We ran r2SCAN+rVV10 on the 8-formula-unit CaTiO3 perovskite supercell with 1 Bi substituted for Ca and 1 Sc for Ti (stress-free P1 structure, one SQS configuration) (remark: not checked against measurements) and found that its average Sc bond length is 2.065 angstrom, its smallest nearest-neighbor distance around Sc is 2.029 angstrom, its effective coordination number of Sc is 6, its maximum displacement of scandium atoms from their ideal sites is 0.07 angstrom and its maximum displacement of oxygen atoms from their ideal sites is 0.55 angstrom.